Simulation summary

[PBEsol ΔSCF on r2SCAN+rVV10 geometries] amorphous HfO2 with 6.7 OH groups/nm², surface Hf atom (bonded to 6 O, and to F of the adsorbate; 1.8 Å below the adsorbate-free surface's top heavy atom) beside intact adsorbed TiF4, surface coverage 0.84 nm⁻² (remark: its lab check passed, but had no case like this; one small patch, and a learned potential made the glass; partly dissociated, with a bond stretched by over 18%; its calibration, in a metal, may not carry over; a bond of the surface opens; less sure for a transition metal in a compound): Hf 4f7/2 BE (vs. E_vac of the adsorbate-free surface, one-point calibration to experiment) = 20.82 eV